Calculated properties

PdNi5 (P-62m, no. 189) by SevenNet-0 (machine-learned potential) => bulk modulus 208 GPa
TaV4Si (Cmmm, no. 65) by PET-OMat-S (machine-learned potential) => bulk modulus 183 GPa